First-principles data

r²SCAN+rVV10 run on freestanding Hf₀.₅Zr₀.₅O₂ membrane with (001) faces and 8 cation layers, derived from the tetragonal P42/nmc polymorph, indexed with a = 3.6 Å, b = 3.6 Å, c = 5.2 Å, alternating Hf/Zr layers, no adsorbates (remark: not checked against measurements) finished: spacing between cation layers 1 and 2 (counted from the surface, mean of both faces) = 2.638 Å, spacing between cation layers 2 and 3 (counted from the surface, mean of both faces) = 2.613 Å, spacing between cation layers 3 and 4 (counted from the surface, mean of both faces) = 2.601 Å, spacing between cation layers 4 and 5 (counted from the surface, mean of both faces) = 2.599 Å
r²SCAN+rVV10 run on unsupported (111) nanosheet comprising 10 cationic layers of orthorhombic Pca21-ZrO₂, polar along c, F⁻ addition (positive face) paired with O-to-F exchange (negative face), 1 of each per cell, in-plane area 46 Å² (remark: not checked against measurements) finished: spacing between cation layers 1 and 2 (counted from the polarization's positive face) = 2.972 Å, spacing between cation layers 2 and 3 (counted from the polarization's positive face) = 2.959 Å, spacing between cation layers 3 and 4 (counted from the polarization's positive face) = 2.964 Å, spacing between cation layers 4 and 5 (counted from the polarization's positive face) = 2.965 Å, spacing between cation layers 5 and 6 (counted from the polarization's positive face) = 2.965 Å, spacing between cation layers 6 and 7 (counted from the polarization's positive face) = 2.966 Å
r²SCAN+rVV10 run on a free-standing (011) film of 8 cation layers cut from monoclinic (P21/c) HfO2, with 2 × (O replaced by 2 F) on each face per 37 Å² cell (remark: not checked against measurements) finished: spacing between cation layers 1 and 2 (counted from the surface, mean of both faces) = 1.566 Å, spacing between cation layers 2 and 3 (counted from the surface, mean of both faces) = 2.117 Å, spacing between cation layers 3 and 4 (counted from the surface, mean of both faces) = 1.554 Å, spacing between cation layers 4 and 5 (counted from the surface, mean of both faces) = 2.132 Å